Task: estimate the DFT (r2SCAN) result for BaPaIr2 in Pmmn.
Answer: mass density 12.13 g/cm^3, formation energy with respect to competing phases 62 meV atom⁻¹, cohesive energy per atom 6.31 eV atom⁻¹ and density of states at the Fermi energy 0.88 per eV per atom

Q: What does DFT (r2SCAN) give for tetragonal Tb2Ni2Cd intermetallic in P4/mbm?
A: The mass density is 9.23 g/cm^3, the formation energy with respect to competing phases is 21 meV atom⁻¹ and the density of states at the Fermi energy is 0.67 per eV per atom.

Task: estimate the DFT (r2SCAN) result for tetragonal thallium uranium oxide (Tl4UO5) in I4/m.
Answer: mass density 9.59 g/cm^3, formation energy with respect to competing phases -9 meV atom⁻¹ and cohesive energy per atom 4.62 eV atom⁻¹

Task: estimate the DFT (r2SCAN) result for hexagonal samarium palladium arsenide (SmPdAs) in P6_3mc.
Answer: mass density 8.83 g/cm^3, formation energy with respect to competing phases -16 meV atom⁻¹ and density of states at the Fermi energy 0.21 per eV per atom

Q: What does r²SCAN+rVV10 give for RbLaSe2 in R-3m?
A: The mass density is 4.70 g/cm^3, the formation energy with respect to competing phases is -143 meV atom⁻¹ and the cohesive energy per atom is 4.69 eV atom⁻¹.

Q: What does DFT (r2SCAN) give for KNaMoO4 in C2/m?
A: The mass density is 3.24 g/cm^3, the formation energy with respect to competing phases is 44 meV atom⁻¹ and the cohesive energy per atom is 4.92 eV atom⁻¹.

Q: What does DFT (r2SCAN) give for monoclinic magnesium rhodium telluride (MgRh3Te6) in Pc?
A: The mass density is 7.66 g/cm^3, the formation energy with respect to competing phases is 122 meV atom⁻¹, the cohesive energy per atom is 3.62 eV atom⁻¹ and the density of states at the Fermi energy is 0.51 per eV per atom.

Q: What does DFT (PBE) give for Ba3Ta5N10 in Cm?
A: The mass density is 8.74 g/cm^3, the formation energy with respect to competing phases is 36 meV atom⁻¹, the cohesive energy per atom is 6.54 eV atom⁻¹ and the density of states at the Fermi energy is 0.34 per eV per atom.